{"formula": "Ag₅Pd", "sg": "Cmmm, no. 65", "case": "+1.6% equibiaxial strain in (100)", "xc": "r2SCAN+D3(BJ)-ATM", "calculated band gap [eV]": 0.0}